Computed values

| crystal | space group | case | method | remark | result |
|---|---|---|---|---|---|
| HfZrO4 | Pc | F on O's site next to W on Hf's site, polar orthorhombic phase, Hf and Zr in alternate (001) planes, charge +1, spin 1, on the O site with 2 Hf and 1 Zr at a mean 2.11 Å, about C1 symmetry, nucleus: F with 1 W at 2.14 Å, 1 Hf at 2.29 Å and 1 Zr at 2.31 Å, part of the defect, 2.14 Å from the atom with the most spin | r²SCAN on HSE06 geometries | in a test radical the isotropic part was over 25% off the all-electron value | isotropic ¹⁹F hyperfine coupling a 27.7 MHz; axial ¹⁹F hyperfine coupling b (A∥ = a + 2b) -9.69 MHz |
| sinoite (Si₂N₂O) | - | F_O-O_N associate, charge +1, spin 1/2, about C1 symmetry, nucleus: F with 1 Si at 1.66 Å, part of the defect, 2.15 Å from the atom with the most spin | r²SCAN on HSE06 geometries | this charge is never the stable one; in a test radical the isotropic part was over 25% off the all-electron value | isotropic ¹⁹F hyperfine coupling a 1012 MHz; axial ¹⁹F hyperfine coupling b (A∥ = a + 2b) 144 MHz |
| MgO | Fm-3m | F on O's site next to Sc on Mg's site, charge +1, spin 1/2, about C2v symmetry, nucleus: F with 5 Mg at 2.08 to 2.24 Å and 1 Sc at 2.26 Å, part of the defect, 2.26 Å from the atom with the most spin | HSE06 | in a test radical the isotropic part was over 25% off the all-electron value | isotropic ¹⁹F hyperfine coupling a 8.06 MHz; axial ¹⁹F hyperfine coupling b (A∥ = a + 2b) 31.4 MHz |
| HfSiO4 | I41/amd | F on O's site next to interstitial H, charge +1, spin 1/2, about C1 symmetry, nucleus: F with 1 Si at 1.70 Å and 2 Hf at 2.28 to 2.60 Å, part of the defect, 2.01 Å from the atom with the most spin | r²SCAN on HSE06 geometries | this charge is never the stable one; in a test radical the isotropic part was over 25% off the all-electron value | isotropic ¹⁹F hyperfine coupling a 420 MHz; axial ¹⁹F hyperfine coupling b (A∥ = a + 2b) 118 MHz |
| 4H-SiC | P63mc | vanadium (V, which isn't a vacancy) on Si's site next to interstitial F, 4H polytype, charge -1, spin 1/2, on the hexagonal site of Si, about Cs symmetry, nucleus: F with 2 Si at 1.87 to 1.88 Å and 1 V at 1.89 Å, part of the defect, 1.89 Å from the atom with the most spin | DD-PBE0 on HSE06 geometries | a mean over unlike nuclei or directions | isotropic ¹⁹F hyperfine coupling a -3.02 MHz; axial ¹⁹F hyperfine coupling b (A∥ = a + 2b) 8.34 MHz; net spin on the atom (in its Voronoi cell) 0.013 electrons |
| cubic Y2O3 | Ia-3 | Ca on Y's site next to F on O's site, charge +1, spin 1/2, on the Y site with 6 O at a mean 2.28 Å, about C1 symmetry, nucleus: F with 3 Y at 2.34 to 2.47 Å and 1 Ca at 2.43 Å, part of the defect, 3.65 Å from the atom with the most spin | DD-PBE0 on HSE06 geometries | - | isotropic ¹⁹F hyperfine coupling a -0.52 MHz; axial ¹⁹F hyperfine coupling b (A∥ = a + 2b) 1.14 MHz; net spin on the atom (in its Voronoi cell) 0.000 electrons |
| hexagonal La2O3 | P-3m1 | F on O's site next to Zr on La's site, charge +1, spin 1/2, on the O site with 6 La at a mean 2.73 Å, about C1 symmetry, nucleus: F with 5 La at 2.62 to 2.92 Å and 2 O at 2.95 to 3.00 Å, part of the defect, 3.32 Å from the atom with the most spin | PBEsol on HSE06 geometries | in a test radical the isotropic part was over 25% off the all-electron value | isotropic ¹⁹F hyperfine coupling a 11.8 MHz; axial ¹⁹F hyperfine coupling b (A∥ = a + 2b) 1.57 MHz |